We ran r²SCAN+rVV10 on an N atom (in C8H24N4Ta; bonded to 2 C and Ta, and to Hf of the surface; one of 2 alike) of the adsorbed product of the step Ta(NMe2)5 → Ta(NMe2)4* + NMe2* on pristine monoclinic HfO2(-111) (adsorbed at a surface density of 0.76 × 10¹⁴ per cm²) (remark: the product may have lower forms) and found that its N–C bond length is 1.47 Å, its N–Ta bond length is 2.16 Å, its adsorbate–substrate bond distance d(N–Hf) is 2.33 Å and its vertical offset Δz from the highest non-H atom of the pre-adsorption surface is 1.4 Å. When the aqueous conversion of [TaO(OH)3(H2O)2] and C6H9N3O2 into [TaO(C6H8N3O2)(OH)2] with elimination of 3 H2O (ligand, in any protonation state: L-histidinate) is calculated with r²SCAN-D4/SMD//B3LYP-D4 with 12 explicit outer waters (remark: not checked against measurements, and ωB97M-V/SMD's mean absolute error on binding constants is 2.5 log units), the decadic logarithm of K_eq at 25 °C is -1.0. When one adsorbed Os atom on an Rh(100) substrate is calculated with PBEsol (remark: the same calculation in r2SCAN+rVV10 missed its lab check on barriers), the adatom migration barrier for hopping in the most favorable direction is 1.467 eV and the activation energy for adatom exchange with a surface atom is 0.718 eV. We ran LAK on r²SCAN geometries on an O atom (bonded to 1 In, 1 Ga and 1 Zn; 3.78 Å from the defect) at an O vacancy holding one H (charge +1; as H on metal; the missing O was bonded to 3 In and 1 Zn; nearest metals In at 2.2 Å, In at 2.5 Å, Zn at 2.5 Å, In at 2.5 Å and In at 3.0 Å) in amorphous In-Ga-Zn oxide (In:Ga:Zn = 1:3:6) (remark: such values missed their lab check; a learned potential made the glass) and found that its C_Q(¹⁷O) is 4.20 MHz. When the recoil ejection of F from the surface of GaN(0001) with three F for every four top Ga atoms (outward normal impulse on an outermost fluorine atom bound to 1 surface gallium atom, recoil energy 5.735 eV, one trajectory in a 1.05 nm² simulation cell at 0 K) is calculated with r²SCAN molecular dynamics, the ΔE_pot at 7.38 fs is 1.39 eV, the ΔE_pot at 16.32 fs is 2.95 eV, the ΔE_pot at 25.64 fs is 3.86 eV, the ΔE_pot at 39.69 fs is 4.51 eV and the ΔE_pot at 56.3 fs is 4.86 eV. We ran r²SCAN with semicore states on a Zn atom (bonded to 4 O at 1.90 to 2.09 Å) in non-crystalline Ga-Zn oxide of metal composition Ga:Zn = 2:1 (melt-quench model no. 4, without defects) (remark: such values missed their lab check; a learned potential made the glass) and found that its zinc-67 quadrupolar coupling C_Q is -21.5 MHz. We ran PBEsol on HSE06 geometries on a B–B defect pair (BC–BC) in zinc-blende carborundum (3C polytype, charge +1, spin 1/2, about Cs symmetry, nucleus: Si with 3 C at 1.88 to 1.89 Å and 1 B at 1.96 Å, 1.96 Å from the atom with the most spin, mean of 2 alike) (remark: probably depends on the cell's size) and found that its atomic spin population (Voronoi partitioning) is 0.015 electrons. When the band of the symmetric P-H stretch of PH2 bonded to Si (one mode per cell) at the reacting site after the step PH3(g) → PH2* + H* (at an adatom and the nearest rest atom (bare Si and bare Si)) on clean Si(111)-2×2 with adatoms (simulation cell of 1.5 nm²) is calculated with r²SCAN+rVV10 (remark: not checked against measurements; the product may have lower forms), the IR intensity per cell with the field normal to the surface is 3.9 km/mol. When the reaction Ru(C6H6)(chd)* + O* → Ru(C6H6)* + cyclo[CH(O)CH2CH2CHCHCH]* on Ru(10-11) (chd: 1,3-cyclohexadiene) is calculated with optB88-vdW//rev-vdW-DF2 (remark: the same calculation in rev-vdW-DF2 missed its lab check; the path may rise further; only an estimate, as no saddle converged), the reaction barrier referenced to the separately adsorbed reactants is 1.50 eV. We ran PBEsol on HSE06 geometries on Os incorporated on the Zr sublattice (OsZr) in m-zirconium(IV) oxide (charge -1, spin 1/2, about C1 symmetry, nucleus: Zr with 7 O at 2.04 to 2.29 Å, 3.34 Å from the atom with the most spin) and found that its atomic spin population (Voronoi partitioning) is 0.002 electrons. We ran PBEsol on r²SCAN geometries on Ru migration by the vacancy mechanism in TiSi [Pnma] (on Ti's site, paired with a vacancy of Ti, axes b < c < a) (remark: not checked against measurements) and found that its impurity–vacancy binding energy (positive if attractive) is 0.47 eV. We ran PBEsol on the band of the Si-O stretch of OH bonded to Si (mixed with the bend of OH bonded to Si; motion of the slab's own bonds; the higher in wavenumber of 2 such; 2 modes per cell) at the reacting site after the step O-H* + SiMe3(OMe) → O-SiMe2(OMe)* + CH4 on α-cristobalite SiO2(101) surface with 4.9 single silanol groups per nm² (simulation cell of 1.6 nm²) (remark: not checked against measurements; the product may have lower forms; rough, from few k-points) and found that its I_IR per cell (in-plane, x + y) is 130 km/mol. When one impact of a neutral 50 eV Ar atom on pristine W(110) (incident at 30° from the normal, on a line that passes 0.55 Å from W at the top and 0.63 Å from W 2.1 Å below the top, slab at 0 K) is calculated with r²SCAN molecular dynamics (remark: not checked against measurements; one trajectory, not a mean), the final number of broken substrate bonds is 0.00. When Pt2Si [I4/mmm] (in tension along [001], other stresses relaxed) is calculated with r2SCAN, the relative change in volume ΔV/V_0 under 15% tensile strain is 6.8 %. When Zn-Sn co-doped wurtzite AlN with 8.33% Zn and 8.33% Sn on the cation sites (zero pressure, single Al40Zn4Sn4N48 SQS realization, uniform (no nucleation or domain walls) switching through the layered hexagonal structure) is calculated with HSE06 on r²SCAN+rVV10 geometries, the theoretical VBM–CBM gap (at the transition state) is 3.33 eV. We ran r²SCAN+rVV10 on rescaled rev-vdW-DF2 geometries on atomic boron incorporated interstitially just below the (100)-oriented Ir surface (1.7 B/nm², most stable site at a depth of 2.15–4.3 Å) (remark: the same calculation in rev-vdW-DF2 missed its lab check on pure metals; the real surface reconstructs, unlike this one) and found that its energy of absorption per B atom from BH3 gas with release of 3/2 H2 gas (negative if exothermic) is -0.34 eV and its energy with respect to surface-adsorbed B is 2.29 eV. We ran r²SCAN+rVV10 on the band of the antisymmetric Mo-O stretch of O bonded to Mo and W (mixed with the W-O stretch of O bonded to Mo and W; one mode per cell) at the reacting site after the step MoO2Cl2 → MoO2Cl* + Cl* on adsorbate-free monoclinic WO3(001) (simulation cell of 1.1 nm²) (remark: not checked against measurements; the product may have lower forms; less sure, as it couples to atoms that were held) and found that its IR intensity per cell with the field normal to the surface is 100 km/mol. We ran transition-state theory on PBEsol on one adsorbed manganese atom at a step with a triangular microfacet (B type) on the (0001) surface of hafnium (remark: the same calculation in r2SCAN+rVV10 missed its lab check on barriers; functionals disagree on its spin; the prefactor is assumed, and may be tenfold off) and found that its step-down rate per path via exchange with a step-edge atom at 25 °C is 8e+06 s⁻¹, its step-down rate per path via exchange with a step-edge atom at 100 °C is 9.5e+07 s⁻¹, its step-down rate per path via exchange with a step-edge atom at 250 °C is 1.6e+09 s⁻¹ and its step-down rate per path via exchange with a step-edge atom at 400 °C is 7.6e+09 s⁻¹. When an O atom (bonded to 1 In and 2 Ga; 2.62 Å from the defect) at interstitial H (charge +1; as a hydroxyl; nearest metals Ga at 2.3 Å, Ga at 2.5 Å, Ga at 2.7 Å, In at 2.9 Å and In at 3.1 Å) in non-crystalline In-Ga oxide of metal composition In:Ga = 1:5 is calculated with LAK on r²SCAN geometries (remark: such values missed their lab check; a learned potential made the glass), the C_Q(¹⁷O) is 6.15 MHz. When an In atom (with a share of the trapped electrons; neighbours O at 2.08, 2.11, 2.14 and 2.30 Å; nearest metal In at 2.86 Å; 1.54 Å from the defect) at an O vacancy (charge 0; the missing O was bonded to 4 In; nearest metals In at 1.5 Å, In at 1.9 Å, In at 2.4 Å, In at 2.6 Å and In at 3.7 Å) in non-crystalline In–Ga–Zn oxide with [In]:[Ga]:[Zn] = 10:1:1 is calculated with LAK ΔSCF on r²SCAN geometries (remark: not checked against measurements; a learned potential made the glass; includes a lasting rearrangement of the glass), the In 3d core-level binding energy shift relative to the In average in the defect-free film is -0.34 eV. We ran r²SCAN+rVV10 on CO over fluorinated c-Y2O3(111) (bixbyite, 9.3 F per nm²) (molecularly adsorbed at 0.52 per nm²) (remark: one of several forms of this termination) and found that its length of the shortest adsorbate-to-surface C-Y bond is 2.75 Å and its largest-magnitude change in C-O bond length on adsorption (signed) is -0.004 Å. We ran binary-encounter-Bethe (BEB) theory on G0W0 levels//ωB97X-D3(BJ) on gaseous AcOnBu (name: butyl acetate) (remark: not checked against measurements) and found that its total ionisation cross section σ_ion for 12 eV electrons is 0.158 Å², its total ionisation cross section σ_ion for 15 eV electrons is 1.59 Å², its total ionisation cross section σ_ion for 20 eV electrons is 5.57 Å², its total ionisation cross section σ_ion for 30 eV electrons is 11.9 Å², its total ionisation cross section σ_ion for 50 eV electrons is 17.6 Å² and its total ionisation cross section σ_ion for 70 eV electrons is 19.0 Å². When interstitial O near the interface of SiO2 on 4H-SiC(11-20) (3.5 Å into the amorphous SiO2 from interface 1, bonded to 1 O + 1 Si at charge +1, bonded to 2 Si at charge -2) is calculated with HISS (remark: one site in one model; a metastable level in HSE06; the defect moves or rebonds away from this site; not converged with the cell's size; the same calculation in HSE06 missed its lab check), the ε(0/-1) − E_VBM, 4H-SiC is 1.78 eV. We ran HISS on H_i in a-In-Ga-Mg-O (In:Ga:Mg = 1:1:1) (N = 154 atoms, sample 1) (remark: a learned potential made the glass; the activation energy is too high, to judge by measurements on In-Ga-Zn oxides; corrected for the glass's own relaxation) and found that its E_m (long-range, from the deepest site), q = +1 is 1.77 eV.